First-principles data

DD-PBE0 on HSE06 geometries predicts that Ti on the Ga site in zinc-blende AsGa [F-43m] (charge -1, spin 1, about Td symmetry, nucleus: As with 4 Ga at 2.44 to 2.45 Å, 6.21 Å from the atom with the most spin, mean of 12 alike) (remark: the isotropic part lacks core polarization) has an A_iso(⁷⁵As) of 3.19 MHz and a ⁷⁵As anisotropic hyperfine constant b (A∥ = a + 2b) of 0.27 MHz.
PBEsol on HSE06 geometries gives the As-Mn pair (As(N)–Mn(Ga)) in wurtzite GaN (charge +1, spin 3/2, about Cs symmetry, nucleus: As with 1 Mn at 2.28 Å and 3 Ga at 2.30 to 2.31 Å, part of the defect, 2.28 Å from the atom with the most spin) (remark: the isotropic part lacks core polarization; in a test radical the isotropic part was over 25% off the all-electron value) an A_iso(⁷⁵As) of -25.2 MHz and a ⁷⁵As anisotropic hyperfine constant b (A∥ = a + 2b) of -14.4 MHz.